Computed values

At the PBEsol level, Zn4Cd3Te7 in R3m shows a Debye temperature from elastic wave velocities of 190.6 K.

At the PET-MAD-S 1.6 (machine-learned potential) level, Hg3STe2 in Cc shows a Debye temperature from elastic wave velocities of 142.6 K.